zinc-blende SiC, Mo_Si, neutral charge state, spin magnetic moment 2 μ_B; HSE06 (partly with r2SCAN force constants) + T-matrix and Boltzmann transport (remark: the same calculation in r2SCAN missed its lab check; leaves out scattering by the defect's spin or reorientation; may not be converged in the phonon mesh; rough, as it's largely extrapolated to long waves; from a small supercell, whose images affect the defect strongly); lattice thermal conductivity at 300 K for a defect concentration of 1 × 10²¹ cm⁻³ 79.2 W/m-K